DFT results

Y$_{2}$RhCu$_{2}$ (#12) by DFT-r2SCAN → stiffness coefficient c$_{44}$ 37.9 GPa, stiffness coefficient c$_{55}$ 29.7 GPa, stiffness coefficient c$_{66}$ 33.4 GPa, stiffness coefficient c$_{15}$ 7.8 GPa, stiffness coefficient c$_{25}$ 15.4 GPa, stiffness coefficient c$_{35}$ -2.1 GPa
Na$_{5}$TaO$_{5}$ (#15) by DFT-r2SCAN → stiffness coefficient c$_{46}$ 8.5 GPa
ScZrFe$_{2}$Ge$_{2}$C (#8) by DFT-r2SCAN → stiffness coefficient c$_{44}$ 116 GPa, stiffness coefficient c$_{55}$ 74.2 GPa, stiffness coefficient c$_{66}$ 81.3 GPa, stiffness coefficient c$_{15}$ 14.5 GPa, stiffness coefficient c$_{25}$ 1.1 GPa, stiffness coefficient c$_{35}$ -4.4 GPa
YScSe3 (C2/m) by r2SCAN+rVV10 → stiffness coefficient c$_{11}$ 97.8 GPa, stiffness coefficient c$_{12}$ 26.0 GPa, stiffness coefficient c$_{13}$ 26.4 GPa, stiffness coefficient c$_{22}$ 102 GPa, stiffness coefficient c$_{23}$ 33.1 GPa, stiffness coefficient c$_{33}$ 87.8 GPa